[rVV10+U] Zn2SnSiP4 (I-4, tetragonal): hole effective mass mh* harmonically averaged over directions = 0.222 m_0
[DFT-PBEsol] corundum-type In2S3, +3.6% [11-20]/[1-100] shear strain: hole effective mass mh* harmonically averaged over directions = 0.636 m_0, strain-induced change in total energy = 2.349 meV/atom, τ = 0.952 GPa